ZrCe2O6 (P-3m1) was studied in r²SCAN, where its shear elastic modulus equals 88 GPa and its modulus of elasticity in tension equals 231 GPa.
Within NEVPT2, Sc2Ba3O6 (R-3c) is found to have a vertical excitation energy to the ⁴T2 state of Cr(III) of 2.31 eV and an energy of the ⁴T1(F) ligand-field band of trivalent chromium of 3.34 eV.
Sn2CdBeAs4(001) surface (I-42m) was studied in r²SCAN+rVV10, where its γ_surf equals 0.87 J m⁻².
CoYO3 (Pnma) was studied in r²SCAN+U, where its magnetization M equals 0.00 Bohr magnetons per atom.
Within r²SCAN, Au6Ta12N5 (C2/m) (spin-restricted) is found to have an enthalpy of formation of -0.66 eV per atom.
SrB4O7 (Pmn2_1) was studied in r²SCAN, where its enthalpy of formation equals -2.82 eV per atom. In the lab, SrB4O7 (Pmn21) shows a formation enthalpy of -3332.6 kJ/mol (orthorhombic, 298 K).
SrCs2SiO4 (P2_1/m) was studied in HSE06, where its calculated minimum vertical gap between the valence and conduction bands equals 5.26 eV.
Ti4Cu2O9 (P-1) (spin-restricted) was studied in r²SCAN, where its enthalpy of formation equals -2.70 eV per atom.